Calculated properties

hydroxylated α-Al2O3(0001), with 5.1 terminal OH and 5.1 bridging OH per nm², reaction O-H* + SiMe3(NMe2) → O-SiMe3* + HNMe2 (first ligand exchange), 1.37 nm² supercell / transition-state theory on rev-vdW-DF2//r2SCAN+rVV10 (remark: r2SCAN+rVV10 missed its lab check on barriers) / lg(k/s⁻¹), adsorbed state → TS, at 100 °C 3.1 / lg(k/s⁻¹), adsorbed state → TS, at 200 °C 5.1 / lg(k/s⁻¹), adsorbed state → TS, at 300 °C 6.4 / lg(k/s⁻¹), adsorbed state → TS, at 400 °C 7.3
pristine InP(110), surface In atom (bonded to 3 P, and to Cl of the adsorbate; 0.2 Å below the adsorbate-free surface's top heavy atom) beside reacted Cl2 (split into Cl (on In) and Cl (on P)), areal coverage of 0.68 per square nanometer / PBEsol ΔSCF on r2SCAN+rVV10 geometries (remark: its lab check passed, but had no case like this; other products may be lower) / XPS chemical shift of In 3d5/2 from the substrate component 0.01 eV